Mo [Im-3m], Ni substituting for Mo, 1 in 32
functional: PBE
DOS within ~0.4 eV of EF: 0.727 states/eV per atom